First-principles data

With DFT (r2SCAN), we obtain for As<sub>3</sub>Mn<sub>4</sub> (C2/m) a magnetization M of 0.60 Bohr magnetons per atom.

With DFT (r2SCAN), we obtain for Ca2PdPt3Ga4 (P-4m2) a volume per atom of 18.7 A^3/atom.